{"compound": "amorphous InGaZnO4", "system": "O atom (bonded to 1 In, 1 Ga and 2 Zn; 3.29 Å from the defect) at an O vacancy holding two H (charge +2; as one H on metal and a hydroxyl; the missing O was bonded to 2 Ga and 1 Zn; nearest metals Ga at 1.8 Å, Ga at 1.9 Å, Zn at 2.5 Å, Zn at 3.9 Å and Ga at 3.9 Å)", "method": "LAK on r²SCAN geometries", "remark": "such values missed their lab check; a learned potential made the glass", "oxygen-17 quadrupolar coupling C_Q [MHz]": 3.47}
{"compound": "methylated amorphous SiO2 (a model of SiOCH), with 2.8 Si-CH3 and 1.4 OH per nm²", "system": "methoxo(methyl)bis(methylcyclopentadienyl)hafnium adsorbed, 1.45 nm² cell, gas at 10 Pa", "method": "transition-state theory on r²SCAN+rVV10", "remark": "not checked against measurements; one patch of a glass that a learned potential made; the slab may have a lower form", "log10 θeq of the intact molecule at 250 °C, neglecting reactions": -6.9}
{"compound": "gaseous SnF4(NCMe)⁻", "system": "doublet, in loosely held pieces, anion of: (acetonitrile)tetrafluorotin", "method": "ωB97X-D3(BJ)", "q_Hirshfeld(Sn) [e]": 0.51, "least positive fluorine partial atomic charge (Hirshfeld) [e]": -0.37, "highest net charge on an individual fluorine atom from Hirshfeld population analysis [e]": -0.34, "Hirshfeld spin density on Sn": 0.61, "lowest Hirshfeld atomic spin density among the F atoms": 0.04, "highest F Hirshfeld spin population": 0.15}
{"compound": "Ru(0001), with a quarter layer of O in hcp hollows (2×2)", "system": "O atom (bonded to H and C; donating an H bond to O) of intact adsorbed acetic acid, coverage 0.99 per nm²", "method": "PBEsol ΔSCF on r²SCAN+rVV10 geometries", "O 1s core-level binding energy relative to EF (calibrated against one experimental peak) [eV]": 533.20}
{"compound": "the reactant complex of the gas-phase silylation RhCl3 + SiH4 → Rh(SiH3)Cl2 + HCl", "system": "singlet", "method": "ωB97M-V//ωB97X-D3(BJ)", "remark": "not checked against measurements; a ground state's spin is unsure", "relative enthalpy ΔH at 298 K (isolated reactants taken as zero) [kJ mol⁻¹]": -74.7}
{"compound": "iridium", "space_group": "Fm-3m, No. 225", "system": "interstitial-substitutional H-O pair, with O replacing Ir and displaced from the ideal lattice site,, pair at 2.06 Å in a cell of 108 lattice sites, no bridging host atoms, 3 Ir in the first shell of H, 3 in that of O", "method": "RPBE on rescaled r²SCAN geometries", "remark": "not checked against measurements; may include binding to the vacancy beside O", "binding energy Eb (positive values indicate an attractive interaction) [eV]": 0.848}
{"compound": "gas-phase DEA reaction RuClBr + e⁻ → RuCl⁻ + Br", "method": "B2GP-PLYP-D3(BJ)//ωB97X-D3(BJ)", "remark": "not checked against measurements", "minimum energy thermochemically required for the reaction at 0 K [eV]": 1.99}
{"compound": "a-Ga2O3", "system": "Ga atom (bonded to 4 O at 1.80 to 1.89 Å), melt-quench model no. 4, without defects", "method": "HSE06 on r²SCAN geometries", "remark": "such values missed their lab check; a learned potential made the glass", "C_Q (e²qQ/h) of ⁷¹Ga [MHz]": -11.8}